First-principles data

[r²SCAN+rVV10] KLiTiSe3 (space group C2/c): rms displacement along one axis at 298 K (K) = 0.162 Å, rms displacement along one axis at 298 K (Li) = 0.183 Å, rms displacement along one axis at 298 K (Ti) = 0.113 Å, rms displacement along one axis at 298 K (Se) = 0.132 Å
[r²SCAN] HfZr2Ni4Bi2Sb2 (space group I-42m): rms displacement along one axis at 298 K (Hf) = 0.066 Å, rms displacement along one axis at 298 K (Zr) = 0.065 Å, rms displacement along one axis at 298 K (Ni) = 0.072 Å, rms displacement along one axis at 298 K (Bi) = 0.074 Å, rms displacement along one axis at 298 K (Sb) = 0.069 Å
[r²SCAN+rVV10] Cs3GaSe3 (space group P21/c): rms displacement along one axis at 298 K (Cs) = 0.180 Å, rms displacement along one axis at 298 K (Ga) = 0.134 Å, rms displacement along one axis at 298 K (Se) = 0.156 Å
[r²SCAN+rVV10] C6H10EuN3O11P2 (space group C2/c): rms displacement along one axis at 298 K (Eu) = 0.097 Å, rms displacement along one axis at 298 K (C) = 0.129 Å, rms displacement along one axis at 298 K (P) = 0.108 Å, rms displacement along one axis at 298 K (O) = 0.156 Å, rms displacement along one axis at 298 K (N) = 0.131 Å, rms displacement along one axis at 298 K (H) = 0.210 Å
[r²SCAN] Sr3MgGe2O8 (space group C2/c): rms displacement along one axis at 298 K (Sr) = 0.104 Å, rms displacement along one axis at 298 K (Mg) = 0.079 Å, rms displacement along one axis at 298 K (Ge) = 0.068 Å, rms displacement along one axis at 298 K (O) = 0.109 Å
[r²SCAN] CoIn3 (space group P4_2/mnm): rms displacement along one axis at 298 K (Co) = 0.079 Å, rms displacement along one axis at 298 K (In) = 0.109 Å
[r²SCAN+U] MnRh2O4 (space group Fd-3m): rms displacement along one axis at 298 K (Mn) = 0.077 Å, rms displacement along one axis at 298 K (Rh) = 0.057 Å, rms displacement along one axis at 298 K (O) = 0.072 Å
[r²SCAN+rVV10] Ag2ZnSnTe4 (space group I-4): rms displacement along one axis at 298 K (Ag) = 0.178 Å, rms displacement along one axis at 298 K (Zn) = 0.146 Å, rms displacement along one axis at 298 K (Sn) = 0.121 Å, rms displacement along one axis at 298 K (Te) = 0.133 Å
[r²SCAN] GaNb3(PO4)6 (space group R3): rms displacement along one axis at 298 K (Ga) = 0.074 Å, rms displacement along one axis at 298 K (Nb) = 0.065 Å, rms displacement along one axis at 298 K (P) = 0.073 Å, rms displacement along one axis at 298 K (O) = 0.114 Å
[r²SCAN] ordered Sc0.25Al0.75N (space group Cm): rms displacement along one axis at 298 K (Sc) = 0.061 Å, rms displacement along one axis at 298 K (Al) = 0.060 Å, rms displacement along one axis at 298 K (N) = 0.064 Å
[r²SCAN] RhIn3 (space group P4_2/mnm): rms displacement along one axis at 298 K (Rh) = 0.075 Å, rms displacement along one axis at 298 K (In) = 0.132 Å
[r²SCAN+U+rVV10] KMgTiCl6 (space group C2/c): rms displacement along one axis at 298 K (K) = 0.167 Å, rms displacement along one axis at 298 K (Mg) = 0.160 Å, rms displacement along one axis at 298 K (Ti) = 0.151 Å, rms displacement along one axis at 298 K (Cl) = 0.187 Å
[r²SCAN] ScAu2In (space group Fm-3m): rms displacement along one axis at 298 K (Sc) = 0.103 Å, rms displacement along one axis at 298 K (Au) = 0.133 Å, rms displacement along one axis at 298 K (In) = 0.112 Å
[r²SCAN] ordered ZnTe0.5S0.5 (space group P-4m2): rms displacement along one axis at 298 K (Zn) = 0.115 Å, rms displacement along one axis at 298 K (Te) = 0.098 Å, rms displacement along one axis at 298 K (S) = 0.098 Å
[r²SCAN] TiV2C2 (space group Immm): rms displacement along one axis at 298 K (Ti) = 0.063 Å, rms displacement along one axis at 298 K (V) = 0.051 Å, rms displacement along one axis at 298 K (C) = 0.058 Å
[r²SCAN+U+rVV10] quadruple perovskite Cs4Bi2MnCl12: rms displacement along one axis at 298 K (Cs) = 0.175 Å, rms displacement along one axis at 298 K (Bi) = 0.121 Å, rms displacement along one axis at 298 K (Mn) = 0.119 Å, rms displacement along one axis at 298 K (Cl) = 0.185 Å